DFT results

NaTl₃Th₂Te₆(001) [No. 12] by r2SCAN+rVV10 → surface energy 0.30 J/m^2
AgIn₂AsTe₂(001) [No. 119] by r2SCAN → surface energy 0.21 J/m^2
RbLa₂Ti₂TaO₁₀(110) [No. 99] by r2SCAN → surface energy 1.23 J/m^2
MgZr₅Ru₆(101̄0) [No. 164] by r2SCAN → surface energy 2.45 J/m^2